Simulation summary

HSE run on Be2AuAlO4 (space group P-3m1), temperature: 300 finished: lattice thermal conductivity (LTC) along the highest-LTC direction, HSE06-BTE, 300 K = 69.07 W/m·K, Tr(κL)/3 of the isotope-pure crystal at 300 K from the phonon Boltzmann equation with HSE06 = 52.83 W/m·K, 4ph share of the total scattering rate of heat-carrying phonons at 300 K (HSE06 phonon BTE) = 6.0 %, MFP below which phonons contribute 50% of κ_lat at 300 K (HSE06, BTE) = 35.6 nm, a-axis lattice thermal conductivity at 300 K (BTE, HSE06) = 69.07 W/m·K, HSE06-BTE κl ∥ b at 300 K = 69.07 W/m·K
Meep, on r2SCAN+rVV10 with the gap of HSE06 run on HgIn2O2IBr2 (space group #2) finished: WGP extinction ratio at λ = 193 nm = 16.9 dB, optical transmittance of the wire grid at a wavelength of 193 nm = 35 %
phonons at Γ and the response to a field (r2SCAN+rVV10) run on CuMgInTe3 (space group #8) finished: ε_static as supplied to AMSET = 10.7, effective polar optical phonon energy ħω_po = 23 meV
r²SCAN run on BiCu3S4 (space group #31) finished: calculated electronic band gap = 0.0 eV
r2SCAN+rVV10 run on Bi2S3 (space group #186), (10-13) surface finished: E_surf = 0.6 J/m^2
r²SCAN run on CuCrTe2 (space group P-3m1) (remark: the magnetic order is undecided) finished: net magnetization = 0.0 μB/atom
r²SCAN run on TlPbTa3O7(TeO3)F2 (space group #19) finished: mean atomic volume = 16 Å³/atom
GGA-PBEsol run on ScTiRu2 (space group #123), (114) surface finished: E_surf = 2.6 J/m^2
r2SCAN+rVV10 run on Ge2Te3 (space group #166) finished: heat of formation = 0.0 eV/atom
r²SCAN run on NaLaAl3Si5 (space group #156) finished: net magnetization = 0.0 μB/atom
r²SCAN run on CuAl2-type Mo2B finished: heat of formation = -0.3 eV/atom [expt.: formation enthalpy = -106.8 kJ/mol (tetragonal)]
r2SCAN+rVV10 run on Nd10Bi5O11 (space group #87) finished: range of the plasma energy ħω_p over all directions (highest minus lowest) = 1.99 eV
r²SCAN run on ScVCoB6 (space group #51) finished: highest Γ-point phonon frequency without LO–TO splitting = 980 cm^-1, lowest optical phonon frequency = 200 cm^-1, phonon ω_rms = 572 cm^-1
HSE06, of the electrons alone, at long wavelengths run on Mg3Be2O2N2 (space group #166) finished: birefringence δ = 0.010, index of refraction = 1.900
r²SCAN run on TlCuHfS3 (space group #62), (102) surface finished: E_surf = 0.4 J/m^2
DFT-LDA run on ordered Ba0.5Ca0.5Sn3 (space group #123) finished: heat of formation = -0.5 eV/atom
HSE run on BeZrO3 (space group #167) finished: calculated direct gap Eg^dir = 6.11 eV, calculated electronic band gap Eg with SOC included = 5.77 eV, density = 4.66 g/cc, formation energy ΔEcp relative to the most competing phases = 142 meV/atom
vdW-DF-cx run on W3Mo3S20 (space group Pm) finished: density = 4.33 g/cc, formation energy ΔEcp relative to the most competing phases = 36 meV/atom
r²SCAN run on Na2Ga2SiP4 (space group #113) finished: density = 3.15 g/cc, formation energy ΔEcp relative to the most competing phases = 96 meV/atom, E_coh per atom = 3.32 eV/atom
r2SCAN+rVV10 run on GaAlSb2 (space group R3m) finished: modulus of rigidity = 33 GPa, elastic modulus = 84 GPa
r2SCAN+U, harmonic run on Mg3WO6 (space group #14) finished: lowest q = 0 optical phonon wavenumber at the r2SCAN+U level (negative for an unstable mode) = -66 cm^-1, r2SCAN+U maximum zone-center phonon frequency without the nonanalytic correction = 835 cm^-1, lowest phonon frequency at cell-doubling wave vectors (r2SCAN+U, negative if imaginary) = 34 cm^-1, imaginary soft-mode frequency from r2SCAN with a Hubbard U correction (most negative value, 0 if none) = -66 cm^-1, maximum phonon frequency (r2SCAN+U) = 852 cm^-1
r2SCAN+rVV10 run on LiGa6Si (space group #166) finished: compression modulus = 63 GPa
strained cells' levels (r2SCAN, without spin-orbit coupling) run on YZr2Ni3InBi2 (space group Imm2), temperature: 900, bands: hse06, carriers: electrons, doping: 19 finished: CBM deformation potential E_def = 0.7 eV
r²SCAN run on RbZn2Sb2 (space group P-3m1), (0001) surface finished: workfunction = 1.2 eV